First-principles data

* Ni interstitial in carbon-doped oxide (SiCOH) with CH3:Si = 2:3, total cell charge 0, mean over cells of the lowest-energy site: r²SCAN (remark: this method missed its lab check; the glass is a bond-switching model) nearest-neighbour distance from Ni 1.64 Å
* additional nickel atom in the amorphous CaMgSi2O6 matrix, total cell charge +2, mean over cells of the lowest-energy site: r²SCAN (remark: this method missed its lab check; a learned potential made the glass) nearest-neighbour distance from Ni 1.98 Å
* Ge [Fd-3m], Ni on Ge's site at the 90° Shockley partial, Burgers vector 1/6⟨112⟩, line along ⟨110⟩, glide plane (111), core structure: glide set, with the double-period reconstruction, one defect per 16.1 Å of line: r²SCAN shortest bond length of Ni at the dislocation core in the -2 charge state 2.24 Å, net atomic charge of Ni at the dislocation core from Löwdin population analysis, charge state -2 0.54 e, distance from the dislocation core center to the most stable site, q = -2 1.0 Å, excess Voronoi volume, in the undecorated dislocation core, of the lowest-energy site for defect charge -2 2.6 %
* molybdenum (Mo) [#229], Mo-site Ni impurity at the edge dislocation (b = 1/2⟨111⟩), b = 1/2⟨111⟩, ξ ∥ ⟨112⟩, (110) glide plane, defect repeated periodically every 7.7 Å along the line: PBEsol dNN(Ni) at the dislocation core 2.42 Å, Löwdin charge on Ni at the dislocation core 0.43 e, distance of the lowest-energy site from the dislocation core centre 0.8 Å, percentage excess in Voronoi volume at its preferred site in the pristine core -3.3 %
* GaAs [F-43m], interstitial Ni at the Ga core of the 30° Shockley partial, Burgers vector 1/6⟨112⟩, line along ⟨110⟩, glide plane (111), core structure: glide set, with its core atoms paired along the line, one defect per 16.0 Å of line: r²SCAN nearest-neighbour distance of Ni in the bulk, charge state 0 2.39 Å, Löwdin atomic charge on Ni in the bulk (q = 0) 0.48 e, bulk defect relaxation volume (q = 0) 7.4 Å³
* silicon carbide (SiC) [#186], interstitial nickel at the basal 90° Shockley partial with an silicon core, 4H polytype, Burgers vector 1/3⟨1-100⟩, line along ⟨11-20⟩, glide plane (0001), core structure: glide set, with the double-period reconstruction, one defect per 12.3 Å of line: r²SCAN shortest bond length of Ni at the dislocation core in the 0 charge state 2.05 Å, net atomic charge of Ni at the dislocation core from Löwdin population analysis, charge state 0 0.61 e, distance from the dislocation core center to the most stable site, q = 0 1.5 Å, excess Voronoi volume, in the undecorated dislocation core, of the lowest-energy site for defect charge 0 6.9 %
* additional nickel atom in the amorphous Al2O3 matrix, total cell charge 0, mean over cells of the lowest-energy site: r²SCAN (remark: this method missed its lab check; a learned potential made the glass) nearest-neighbour distance from Ni 1.86 Å
* tungsten (W) [#229], W-site Ni impurity at the screw dislocation (b = 1/2⟨111⟩), b = 1/2⟨111⟩, ξ ∥ ⟨111⟩, defect repeated periodically every 8.2 Å along the line: PBEsol nearest-neighbor distance of Ni in the bulk 2.71 Å, Löwdin charge of Ni in the bulk 0.48 e
* GaN [P63mc], interstitial Ni at the threading screw (c-type) dislocation, Burgers vector [0001], line along [0001], lowest core structure found, one defect per 10.4 Å of line: r²SCAN nearest-neighbour distance of Ni in the bulk, charge state +1 1.84 Å, Löwdin atomic charge on Ni in the bulk (q = +1) 0.88 e, Hirshfeld-projected atomic moment of nickel in the bulk for defect charge +1 0.73 Bohr magnetons
* rhodium metal (Rh) [#225], Ni solute substituting for Rh at the 60° dislocation with Burgers vector 1/2⟨110⟩, b = 1/2⟨110⟩, ξ ∥ ⟨110⟩, (111) glide plane, defect repeated periodically every 8.0 Å along the line: PBEsol dNN(Ni) at the dislocation core 2.5 Å, Löwdin charge on Ni at the dislocation core 0.41 e, distance of the lowest-energy site from the dislocation core centre 3.0 Å, percentage excess in Voronoi volume at its preferred site in the pristine core -2.5 %